rhombohedral ordered HfTa0.5Nb0.5C2(01-18) surface in #166 was studied in DFT-r2SCAN, where its work function φ equals 3.36 eV.
Within DFT-r2SCAN, hexagonal YPt2B(11-20) surface in #180 is found to have a work function φ of 3.96 eV.
tetragonal SrCoGa6(112) surface in #123 (spin-restricted) was studied in DFT-r2SCAN, where its work function φ equals 4.16 eV.
Within r2SCAN+rVV10, monoclinic Ru2GaP(10-1) surface in #4 is found to have a work function φ of 5.02 eV.
Within r2SCAN+rVV10, rhombohedral Bi10Se3(0001) surface in #166 is found to have a work function φ of 4.16 eV.
tetragonal Ti2Co(001) surface in #139 was studied in DFT-r2SCAN, where its work function φ equals 3.82 eV.
Within DFT-r2SCAN, tetragonal Fe5Ni3(104) surface in #123 is found to have a work function φ of 4.83 eV.
hexagonal K2Br(0001) surface in #194 was studied in DFT-r2SCAN, where its work function φ equals 2.87 eV.
The (105) surface of Hf2TiN in Immm was studied in DFT-r2SCAN, where its work function φ equals 3.33 eV.
Within DFT-r2SCAN, the (221) surface of BaMg4Si2 in P42/mnm is found to have a work function φ of 3.36 eV.
The (001) surface of Ti4Tc4Si7 in I4/mmm was studied in DFT-r2SCAN, where its work function φ equals 3.92 eV.
Within DFT-r2SCAN, rhombohedral SrCu2Al(11-26) surface in #166 is found to have a work function φ of 3.28 eV.